First-principles data

[DFT-r2SCAN] Ca2Mg2Pd15 (R-3m): interband part of Im ε(ω) at a photon energy of 0.5 eV = 94, interband part of Im ε(ω) at a photon energy of 0.75 eV = 59, interband part of Im ε(ω) at a photon energy of 1 eV = 40, interband part of Im ε(ω) at a photon energy of 1.25 eV = 28, interband part of Im ε(ω) at a photon energy of 1.5 eV = 22, interband part of Im ε(ω) at a photon energy of 2 eV = 16